Computed values

single-layer HfS2 stacked on polar single-layer Ga2S3 with the α-In2Se3 structure, 1×1 on 1×1 supercell, polar layer strained to match, polarization pointing away from HfS2, which sits on the sixfold-coordinated side
functional: r²SCAN+rVV10
remark: not checked against measurements
VB offset (positive when the HfS2 edge lies above the polar layer's): 0.454 eV
HfS2 VB edge position relative to E_vac below the polar layer: -5.190 eV
E_CBM(HfS2) − E_CBM(polar layer): -0.178 eV
E_CBM(HfS2) − E_vac(below the polar layer): -3.630 eV

stack of amorphous HfO2 on monolayer MoS2, int. 1
functional: HSE06+D3(BJ)
remark: one small model of the interface; this method missed its lab check
valence band offset (VBM of monolayer MoS2 less that of amorphous HfO2): 0.82 eV
conduction band offset (CBM of amorphous HfO2 less that of monolayer MoS2): 2.62 eV

Si(001) substrate with a HfO2 overlayer, interface 2, the lower (001) face of Si against HfO2
functional: DFT-HSE06
remark: one small model of the interface; this method missed its lab check
valence band offset of silicon with amorphous HfO2, as VBM of silicon minus VBM of the amorphous HfO2: 2.87 eV
conduction band offset (CBO) of amorphous HfO2 relative to Si, positive if the amorphous HfO2 CBM is higher: 1.56 eV

stack of SiO2 on 4H-SiC(1-100), int. 1
functional: TASK
remark: one small model of the interface; the same calculation in HSE06 missed its lab check
valence band offset (VBM of 4H-SiC less that of amorphous SiO2): 1.96 eV
conduction band offset (CBM of amorphous SiO2 less that of 4H-SiC): 3.58 eV

monolayer PtS2 on a polar monolayer of α-In2Se3-type Ga2S3, 1×1 on 1×1 cells, the polar layer strained to fit, the polar layer's dipole away from PtS2, which lies on its sixfold side
functional: HSE06 on r²SCAN+rVV10 geometries
remark: not checked against measurements
VB offset (positive when the PtS2 edge lies above the polar layer's): 0.591 eV
PtS2 VB edge position relative to E_vac below the polar layer: -5.090 eV
E_CBM(PtS2) − E_CBM(polar layer): 0.464 eV
E_CBM(PtS2) − E_vac(below the polar layer): -2.520 eV

single-layer WSe2 stacked on polar single-layer Ga2Se3 with the α-In2Se3 structure, 2×2 on √3×√3 R30°, polar layer lattice-matched by strain and polarized away from WSe2, contact on its octahedral side
functional: HSE06 on r²SCAN+rVV10 geometries
remark: not checked against measurements
VB offset (positive when the WSe2 edge lies above the polar layer's): 1.156 eV
WSe2 VB edge position relative to E_vac below the polar layer: -4.269 eV
E_CBM(WSe2) − E_CBM(polar layer): 1.335 eV
E_CBM(WSe2) − E_vac(below the polar layer): -2.232 eV

stack of pseudomorphic Si0.5Ge0.5 on Si(001), int. 1
functional: DFT-r2SCAN
remark: the same calculation in HSE06 missed its lab check
valence band offset (VBM of Si0.5Ge0.5 less that of Si): 0.48 eV

stack of SiO2 on relaxed Si0.25Ge0.75(001), int. 1
functional: DFT-HSE06
remark: one small model of the interface; the alloy is an ordered stand-in; this method missed its lab check
valence band discontinuity, E_v(Si0.25Ge0.75) − E_v(amorphous SiO2): 4.35 eV
ΔE_C = E_C(a-SiO2) − E_C(Si0.25Ge0.75): 2.29 eV

monolayer MoSe2 on a polar monolayer of α-In2Se3-type Ga2Se3, 2×2 on √3×√3 cells, rotated by 30°, the polar layer strained to fit, the polar layer's dipole away from MoSe2, which lies on its sixfold side
functional: optB86b-vdW
remark: not checked against measurements
VB offset (positive when the MoSe2 edge lies above the polar layer's): 0.609 eV
MoSe2 VB edge position relative to E_vac below the polar layer: -4.443 eV
E_CBM(MoSe2) − E_CBM(polar layer): 1.071 eV
E_CBM(MoSe2) − E_vac(below the polar layer): -2.903 eV

single-layer BN stacked on polar single-layer Al2Se3 with the α-In2Se3 structure, √7×√7 on √3×√3 cells, rotated by 11°, the polar layer strained to fit, the polar layer's dipole away from BN, which lies on its sixfold side
functional: optB86b-vdW
remark: not checked against measurements
VB offset (positive when the BN edge lies above the polar layer's): 0.594 eV
BN VB edge position relative to E_vac below the polar layer: -4.447 eV

a stack of Al2O3 on Ga-terminated GaAs(001), interface 1, the upper cation-terminated (001) face of GaAs against Al2O3
functional: DFT-HSE06
remark: one small model of the interface; this method missed its lab check
valence band discontinuity, E_v(GaAs) − E_v(amorphous Al2O3): 2.76 eV
ΔE_C = E_C(a-Al2O3) − E_C(GaAs): 1.43 eV

a-HfO2/a-InGaZnO4 heterojunction, int. 1
functional: TASK
remark: one small model of the interface; the same calculation in HSE06 missed its lab check
VBM of a-InGaZnO4 referenced to the VBM of a-HfO2: -0.13 eV
conduction-band discontinuity ΔE_c, amorphous HfO2 minus amorphous InGaZnO4: 2.98 eV

stack of HfO2/SiO2 on Si(001) (model 2), interface 2, the first interface of SiO2 with HfO2
functional: HISS
remark: one small model of the interface; the same calculation in HSE06 missed its lab check
VBM of a-SiO2 referenced to the VBM of a-HfO2: -0.62 eV
conduction-band discontinuity ΔE_c, amorphous HfO2 minus amorphous SiO2: -1.56 eV

BN monolayer on a polar CuBiP2Se6 monolayer, cells: √7×√7 on 1×1, rotation: 19°, strained to fit: polar layer, its dipole: away from BN, its contact side: without Cu
functional: rev-vdW-DF2
remark: not checked against measurements
VB offset (positive when the BN edge lies above the polar layer's): -0.173 eV
BN VB edge position relative to E_vac below the polar layer: -5.895 eV
E_CBM(BN) − E_CBM(polar layer): 3.382 eV
E_CBM(BN) − E_vac(below the polar layer): -1.192 eV

stack of pseudomorphic Ge on Si(001), int. 1
functional: TASK
remark: the same calculation in HSE06 missed its lab check
valence band offset (VBM of Ge less that of Si): 0.94 eV

stack of orthorhombic Hf0.5Zr0.5O2(100) on amorphous Al2O3, int. 1
functional: TASK
remark: one small model of the interface; the same calculation in HSE06 missed its lab check
valence band offset (VBM of orthorhombic Hf0.5Zr0.5O2 less that of amorphous Al2O3): -0.44 eV
conduction band offset (CBM of amorphous Al2O3 less that of orthorhombic Hf0.5Zr0.5O2): 1.36 eV